Computed values

m-hafnium(IV) oxide, Y-F pair (Y_{Hf}–F_{O}), charge +1, spin 1/2, on the O site with 3 Hf at a mean 2.08 Å, about C1 symmetry, nucleus: Hf with 7 O at 2.04 to 2.25 Å, 3.49 Å from the atom with the most spin; DD-PBE0 on HSE06 geometries; net spin on the atom (in its Voronoi cell) -0.003 electrons
α-quartz silicon(IV) oxide, O-Ge pair (O_{i}–Ge_{Si}), lowest-energy configuration for each charge state; DFT (r2SCAN) (remark: the supercell may bias an open shell's anisotropy; not checked against measurements); slope of the formation energy with tensile biaxial strain in the (001) plane (charge -1, Fermi level at the valence band top) -51 meV/%; slope of the formation energy with tensile strain under uniaxial stress along [100] (charge -1, Fermi level at the valence band top, minimum over orientations) -30 meV/%; slope of the formation energy with tensile strain under uniaxial stress along [100] (charge -1, Fermi level at the valence band top, maximum over orientations) -4 meV/%